Computed values

compound; symmetry; case; theory; remark; result
monoclinic hafnium(IV) oxide; -; W interstitial, charge +3, spin 1/2, about C1 symmetry, nucleus: Hf with 7 O at 2.07 to 2.21 Å, 2.85 Å from the atom with the most spin; PBEsol on HSE06 geometries; -; ∫(ρ↑ − ρ↓) dV over the atom's Voronoi cell 0.093 electrons
diamond cubic elemental silicon; Fd-3m; Sb-vacancy complex (Sb(Si)–V(Si)), charge -2, spin 1/2, about D3d symmetry, nucleus: Si with 4 Si at 2.36 to 2.38 Å, 3.95 Å from the atom with the most spin, mean of 6 alike; HSE06 hybrid DFT; "probably depends on the cell's size; sensitive to the k-mesh"; "∫(ρ↑ − ρ↓) dV over the atom's Voronoi cell 0.011 electrons; spin-up minus spin-down s occupation in the atom's PAW sphere 0.001 electrons; p-orbital spin population in the atom's PAW sphere 0.003 electrons; atomic d spin population ρ_d (PAW sphere) 0.001 electrons"
β-trisilicon tetranitride; -; C–C complex (C(N)–C(Si)), charge 0, spin 1/2, on the N site with 3 Si at a mean 1.73 Å, about Cs symmetry, nucleus: Si with 3 N at 1.72 to 1.75 Å and 1 C at 1.86 Å, 1.86 Å from the atom with the most spin; PBEsol on HSE06 geometries; -; ∫(ρ↑ − ρ↓) dV over the atom's Voronoi cell 0.021 electrons
HfZrO4 (hafnium zirconate); Pc; substitutional C on the O site, polar orthorhombic phase, Hf and Zr in alternate (001) planes, charge +3, spin 1/2, on the O site with 2 Hf and 2 Zr at a mean 2.19 Å, about C1 symmetry, nucleus: C with 2 O at 1.38 to 1.39 Å, 1 Hf at 2.26 Å and 2 Zr at 2.32 to 2.74 Å, part of the defect and with the most spin; r²SCAN on HSE06 geometries; -; ∫(ρ↑ − ρ↓) dV over the atom's Voronoi cell 0.558 electrons
4H-carborundum; P63mc; substitutional W on the Si site, 4H polytype, charge -1, spin 3/2, on the hexagonal site of Si, about C3v symmetry, nucleus: C with 3 Si at 1.85 to 1.86 Å and 1 W at 2.03 Å, 2.03 Å from the atom with the most spin, mean of 3 alike; r²SCAN on HSE06 geometries; -; ∫(ρ↑ − ρ↓) dV over the atom's Voronoi cell 0.073 electrons
zinc-blende SiGe; -; Fe interstitial, an ordered alloy, charge +1, spin 3/2, about C3v symmetry, nucleus: Ge with 4 Si at 2.40 to 2.47 Å and 1 Fe at 2.78 Å, 2.78 Å from the atom with the most spin, mean of 3 alike; r²SCAN on HSE06 geometries; -; ∫(ρ↑ − ρ↓) dV over the atom's Voronoi cell 0.017 electrons
quartz (silicon(IV) oxide); P3221; F–vacancy complex (F(O)–V(Si)), charge 0, spin 1/2, about C1 symmetry, nucleus: Si with 4 O at 1.61 to 1.62 Å, 3.29 Å from the atom with the most spin; DD-PBE0 on HSE06 geometries; -; ∫(ρ↑ − ρ↓) dV over the atom's Voronoi cell -0.001 electrons
hexagonal lanthanum sesquioxide; P-3m1; interstitial O, charge -1, spin 1/2, about C2h symmetry, nucleus: La with 7 O at 2.35 to 2.72 Å, 4.82 Å from the atom with the most spin, mean of 2 alike; HSE06 hybrid DFT; this charge is never the stable one; "∫(ρ↑ − ρ↓) dV over the atom's Voronoi cell 0.006 electrons; spin-up minus spin-down s occupation in the atom's PAW sphere 0.001 electrons; p-orbital spin population in the atom's PAW sphere 0.003 electrons; atomic d spin population ρ_d (PAW sphere) 0.002 electrons; atomic f spin population ρ_f (PAW sphere) 0.001 electrons"
zinc-blende gallium monophosphide; -; interstitial P, charge 0, spin 1/2, about Cs symmetry, nucleus: Ga with 4 P at 2.36 to 2.37 Å, 5.42 Å from the atom with the most spin, mean of 2 alike; HSE06 hybrid DFT; -; "∫(ρ↑ − ρ↓) dV over the atom's Voronoi cell 0.010 electrons; spin-up minus spin-down s occupation in the atom's PAW sphere 0.002 electrons; p-orbital spin population in the atom's PAW sphere 0.007 electrons"
Si2N2O; Cmc21; P on Si's site next to interstitial H, charge -1, spin 1/2, about C1 symmetry, nucleus: Si with 3 N at 1.64 to 1.75 Å and 1 O at 1.65 Å, 4.1 Å from the atom with the most spin; DD-PBE0 on HSE06 geometries; this charge is never the stable one; ∫(ρ↑ − ρ↓) dV over the atom's Voronoi cell 0.008 electrons
zinc-blende gallium monoarsenide; -; interstitial As, charge 0, spin 1/2, about Cs symmetry, nucleus: Ga with 4 As at 2.44 to 2.46 Å, 5.6 Å from the atom with the most spin, mean of 2 alike; DD-PBE0 on HSE06 geometries; -; ∫(ρ↑ − ρ↓) dV over the atom's Voronoi cell 0.015 electrons
monoclinic ZrO2; P21/c; Ti on Zr's site, charge -2, spin 1, about C1 symmetry, nucleus: Ti with 7 O at 2.15 to 2.35 Å, part of the defect and with the most spin; r²SCAN on HSE06 geometries; -; ∫(ρ↑ − ρ↓) dV over the atom's Voronoi cell 1.457 electrons